| Formula | Space group | Case | Method | Remark | Result |
|---|---|---|---|---|---|
| TiP-type MoC | - | under an applied pressure of 12 GPa | HSE06 hybrid DFT | - | electronic DOS in a window of about ±0.2 eV centered on the Fermi energy 0.265 states/eV per atom |
| SrAuIn2Ge | I4mm | - | DFT (PBEsol) | - | cell volume per atom 24.1 Å^3/atom |
| WPt5Al4 | P4/mmm | - | SevenNet-l3i5 (machine-learned potential) | without LO-TO splitting | highest phonon wavenumber at q = 0 (without LO–TO splitting) 323 cm-1 |
| TiInSeS | R3m | on the lattice of ZrInSeS | DFT (PBEsol) | - | electronic DOS in a window of about ±0.2 eV centered on the Fermi energy 0.712 states/eV per atom; mean Fermi velocity ⟨vF⟩ 2.987 10⁵ m/s |
| SnWS3Se | P3m1 | - | r²SCAN+rVV10 | - | ΔEf -0.46 eV/atom |
| TiMoS3Te | P3m1 | - | r²SCAN+rVV10 | - | cell volume per atom 20.3 Å^3/atom |
| Mg2LaZn4 | I4/mmm | - | HSEsol+SOC | - | electronic DOS in a window of about ±0.2 eV centered on the Fermi energy 0.338 states/eV per atom |
| MgInGa4Se8 | F-43m | - | HSE06 hybrid DFT | - | computed band gap 0.00 eV |
| SrLa | P4/nmm | lattice fixed to that of CaLa | WC | doubtful | mean Fermi velocity ⟨vF⟩ 2.046 10⁵ m/s |
| Cd3Zn4Se7 | R3m | +1% biaxial strain parallel to (0001) | MACE-MPA-0+D3(BJ) (machine-learned potential) | without LO-TO splitting | highest phonon wavenumber at q = 0 (without LO–TO splitting) 227 cm-1 |
| PdNiAuIn | P-1 | - | DFT-LDA | doubtful: the average over energy may be far from the value at the Fermi level itself, and can even change the other way | electronic DOS in a window of about ±0.4 eV centered on the Fermi energy 0.439 states/eV per atom |
| CaScRh2 | P4/mmm | - | LDA (VWN)+SOC | doubtful | electronic DOS in a window of about ±0.2 eV centered on the Fermi energy 0.417 states/eV per atom; mean Fermi velocity ⟨vF⟩ 6.083 10⁵ m/s |